DFT results

At the DFT (r2SCAN) level, lead substituting for strontium (Pb_Sr) (site 2 of 2) in Ba3O7Sr4 in Immm (sublattice concentration 1/8) shows a substitution energy E_sub of 3.5 eV. According to BEEF-vdW, rhodium trifluoride in Fd-3m has a computed maximum bandgap in the neighbourhood of the Fermi energy of 0.971 eV and a computed energy gap between occupied and unoccupied states of 0.971 eV. According to vdW-DF-C09, a thin film exposing the (100) face of Pd2Pt2Sn (t_film ≈ 9 Å, surface ∥ parent {100}_tet, Co replacing the outermost Pd) has a DOS within ~0.2 eV of EF of 1.069 states/eV per atom, a spin polarization around the Fermi energy of -54.91 % and a maximum local spin moment of 1.941 μ_B. At the revTPSS level, the AuKTe2 (100) surface in P4/mbm (16.1 Å thick film) shows a computed band gap of 1.0 eV.